Simulation summary

When BAlPSb (P-4m2) is calculated with PET-OMAD-S (machine-learned potential), the elastic stiffness c44 is 34.08 GPa, the ν_VRH is 0.322, the Vickers hardness predicted by an empirical model is 5.347 GPa, the longitudinal acoustic velocity (polycrystalline average) is 5.675 km s⁻¹, the shear sound speed (polycrystalline) is 2.908 km s⁻¹ and the θ_D from elastic constants is 364.1 K. When Cr2TiW2N5 (P3m1) (P3m1 configuration, 5% heteroatomic pairs) is calculated with PET-OMat-S (machine-learned potential), the elastic stiffness c44 is 47.07 GPa, the highest Γ-point phonon frequency of the simulation cell is 640.5 cm-1, the E − E(P3m1 order, 10% unlike pairs) is -14.93 meV atom⁻¹, the ν_VRH is 0.288, the longitudinal acoustic velocity (polycrystalline average) is 6.081 km s⁻¹ and the shear sound speed (polycrystalline) is 3.317 km s⁻¹. We ran r2SCAN meta-GGA on ZrVCu2Pb4 (P4mm) and found that its elastic stiffness c44 is -87.76 GPa and its largest single-site spin moment (m_max) is 2.947 Bohr magnetons. When Ga9SnBi2 (P4/mmm) is calculated with PET-OMat-S (machine-learned potential) (remark: doubtful: it relaxed to a cell whose proportions differ from the given one's by over 8%), the elastic stiffness c44 is 4.87 GPa and the ν_VRH is 0.460. We ran MACE-MPA-0 (machine-learned potential) on Pt2Li3 (I4/mmm) (remark: doubtful: it relaxed to a cell whose proportions differ from the given one's by over 8%) and found that its elastic stiffness c44 is 35.43 GPa, its ν_VRH is 0.260, its longitudinal acoustic velocity (polycrystalline average) is 3.227 km s⁻¹, its shear sound speed (polycrystalline) is 1.838 km s⁻¹ and its θ_D from elastic constants is 249.9 K. When NbNi2Pt3Al2 (P3m1) is calculated with PET-OMat-S (machine-learned potential), the elastic stiffness c44 is 57.06 GPa, the ν_VRH is 0.382, the longitudinal acoustic velocity (polycrystalline average) is 4.558 km s⁻¹, the shear sound speed (polycrystalline) is 1.990 km s⁻¹ and the θ_D from elastic constants is 272.9 K. When Nb2Cu3Ti (P63/mmc) is calculated with MACE-MPA-0 (machine-learned potential), the elastic stiffness c44 is 42.38 GPa, the ν_VRH is 0.353, the longitudinal acoustic velocity (polycrystalline average) is 5.072 km s⁻¹, the shear sound speed (polycrystalline) is 2.419 km s⁻¹ and the θ_D from elastic constants is 330.1 K. When Hf4ZrRh (P4/mmm) is calculated with PET-OMAD-S (machine-learned potential), the elastic stiffness c44 is 51.46 GPa, the ν_VRH is 0.345, the longitudinal acoustic velocity (polycrystalline average) is 3.470 km s⁻¹, the shear sound speed (polycrystalline) is 1.690 km s⁻¹ and the θ_D from elastic constants is 208.0 K. We ran PET-OMat-S (machine-learned potential) on Ca2NiPdO6 (R3) and found that its elastic stiffness c44 is 64.42 GPa, its ν_VRH is 0.290, its longitudinal acoustic velocity (polycrystalline average) is 6.052 km s⁻¹, its shear sound speed (polycrystalline) is 3.290 km s⁻¹ and its θ_D from elastic constants is 473.8 K. When Hg5Zn2Se3Te4 (R3m) is calculated with PET-OMAD-S (machine-learned potential), the elastic stiffness c44 is 12.72 GPa, the ν_VRH is 0.358, the longitudinal acoustic velocity (polycrystalline average) is 2.975 km s⁻¹, the shear sound speed (polycrystalline) is 1.400 km s⁻¹ and the θ_D from elastic constants is 150.7 K. We ran PET-OMat-S (machine-learned potential) on CoCu2 (P-3m1) and found that its elastic stiffness c44 is 50.82 GPa, its ν_VRH is 0.325, its longitudinal acoustic velocity (polycrystalline average) is 5.165 km s⁻¹, its shear sound speed (polycrystalline) is 2.631 km s⁻¹ and its θ_D from elastic constants is 389.3 K. When In2Al4As5Bi (P3m1) is calculated with DFT (PBEsol), the elastic stiffness c44 is 24.13 GPa, the ν_VRH is 0.292, the longitudinal acoustic velocity (polycrystalline average) is 4.482 km s⁻¹, the shear sound speed (polycrystalline) is 2.431 km s⁻¹ and the θ_D from elastic constants is 272.6 K. We ran MACE-MPA-0 (machine-learned potential) on YGaO3 (R3c) and found that its elastic stiffness c44 is 58.06 GPa, its ν_VRH is 0.284, its longitudinal acoustic velocity (polycrystalline average) is 5.907 km s⁻¹, its shear sound speed (polycrystalline) is 3.244 km s⁻¹ and its θ_D from elastic constants is 473.4 K. We ran HSE12s on Mg2NiCu (Fm-3m) and found that its elastic stiffness c44 is 57.67 GPa and its ν_VRH is 0.301. We ran r2SCAN meta-GGA on LaCoPb (P4/nmm) (remark: doubtful) and found that its elastic stiffness c44 is 18.28 GPa, its atomic orbital magnetic moment (most magnetic element) is 0.101 Bohr magnetons and its ν_VRH is 0.269. When Lu3PdNi2 (P4/mmm) (on the lattice of Sc3PdNi2) is calculated with MACE-MPA-0 (machine-learned potential), the elastic stiffness c44 is 49.37 GPa, the ν_VRH is 0.361, the longitudinal acoustic velocity (polycrystalline average) is 4.170 km s⁻¹, the shear sound speed (polycrystalline) is 1.945 km s⁻¹ and the θ_D from elastic constants is 255.3 K. We ran MACE-MPA-0 (machine-learned potential) on Rh4CoSi2 (R-3m) and found that its elastic stiffness c44 is 95.46 GPa, its ν_VRH is 0.342, its longitudinal acoustic velocity (polycrystalline average) is 5.997 km s⁻¹, its shear sound speed (polycrystalline) is 2.941 km s⁻¹ and its θ_D from elastic constants is 411.4 K. We ran PET-OMat-S (machine-learned potential) on Al7P2As3Bi2 (R3m) and found that its elastic stiffness c44 is 28.62 GPa, its ν_VRH is 0.275, its longitudinal acoustic velocity (polycrystalline average) is 4.851 km s⁻¹, its shear sound speed (polycrystalline) is 2.701 km s⁻¹ and its θ_D from elastic constants is 305.6 K. When TiNbAs (P4/nmm) is calculated with PET-OMat-S (machine-learned potential), the elastic stiffness c44 is 53.11 GPa, the ν_VRH is 0.297, the longitudinal acoustic velocity (polycrystalline average) is 5.731 km s⁻¹, the shear sound speed (polycrystalline) is 3.077 km s⁻¹ and the θ_D from elastic constants is 399.9 K. When SrFe2O6 (P63/mcm) is calculated with MACE-MPA-0 (machine-learned potential) (remark: not the ground state), the elastic stiffness c44 is 25.37 GPa, the ν_VRH is 0.310, the longitudinal acoustic velocity (polycrystalline average) is 5.448 km s⁻¹, the shear sound speed (polycrystalline) is 2.859 km s⁻¹ and the θ_D from elastic constants is 398.0 K. We ran r2SCAN meta-GGA on Ta4Cr2C3 (P3m1) and found that its elastic stiffness c44 is 106.0 GPa, its ν_VRH is 0.273, its longitudinal acoustic velocity (polycrystalline average) is 5.912 km s⁻¹, its shear sound speed (polycrystalline) is 3.304 km s⁻¹ and its θ_D from elastic constants is 472.1 K. When ordered In0.25Al0.75P (I4/mmm) is calculated with GFN1-xTB (tight binding), the elastic stiffness c44 is 19.87 GPa, the ν_VRH is 0.324, the longitudinal acoustic velocity (polycrystalline average) is 6.190 km s⁻¹, the shear sound speed (polycrystalline) is 3.159 km s⁻¹ and the θ_D from elastic constants is 400.5 K. We ran rev-vdW-DF2 on SnSb4Se7 (P-3m1) and found that its elastic stiffness c44 is 30.79 GPa and its ν_VRH is 0.241. When Mg3Cu4Sn (I4/mmm) is calculated with PET-OMat-S (machine-learned potential), the elastic stiffness c44 is 54.14 GPa, the ν_VRH is 0.322, the longitudinal acoustic velocity (polycrystalline average) is 4.410 km s⁻¹, the shear sound speed (polycrystalline) is 2.262 km s⁻¹ and the θ_D from elastic constants is 300.2 K.